Calculated properties

At the r2SCAN+rVV10 level, a surface O atom (bonded to H and Si, and to Si of the adsorbate; donating an H bond to O; level with the adsorbate-free surface's top heavy atom) beside intact adsorbed SiF2 on α-cristobalite SiO2(101) surface with 4.9 single silanol groups per nm² (surface coverage 0.61 nm⁻²) (remark: at best metastable, as a reacted form is lower) shows an O-H bond distance of 0.98 Å, an O-Si bond distance of 1.68 Å, a bond length between surface O and adsorbate Si of 2.07 Å and a donated H-bond length (H···O) of 2.24 Å. According to r2SCAN+rVV10, a surface O atom (bonded to H and 2 Zn, and to Al of the adsorbate; donating an H bond to O; 1.3 Å below the adsorbate-free surface's top heavy atom) beside reacted AlEt3 (split into C4H10Al (on O) and C2H5 (on Ga)) on amorphous InGaZnO4 with 6.9 OH per nm² (coverage 0.86 per nm²) (remark: one small patch, and a learned potential made the glass; the surface is metastable, as it has a lower form; other products may be lower) has an O-H bond distance of 1.00 Å, a shortest O–Zn bond length of 2.07 Å, a d_max(O–Zn) of 2.11 Å, a bond length between surface O and adsorbate Al of 1.83 Å and a donated H-bond length (H···O) of 1.61 Å. According to r2SCAN+rVV10, a surface O atom (bonded to H and Ga, and to Hf of the adsorbate; 0.3 Å below the adsorbate-free surface's top heavy atom; one of 2 alike) beside the adsorbed product of the step O-H* + HfCl4 → O-HfCl3* + HCl on hydroxylated β-Ga2O3(010) surface with 5.8 terminal and 5.8 bridging OH groups per nm² (surface coverage 0.73 nm⁻²) (remark: the product may have lower forms) has an O-H bond distance of 0.96 Å, an O-Ga bond distance of 1.93 Å and a bond length between surface O and adsorbate Hf of 2.18 Å. At the r2SCAN+rVV10 level, an O atom (bonded to H and C, and to Si of the surface) of intact adsorbed EtOH on bare CoSi2(111) slab whose topmost trilayer is Si–Co–Si (surface coverage 0.91 nm⁻²) shows an O-H bond distance of 0.97 Å, an O-C bond distance of 1.48 Å, a bond length between adsorbate O and surface Si of 1.88 Å and a vertical position with respect to the top non-H surface atom prior to adsorption of 1.8 Å.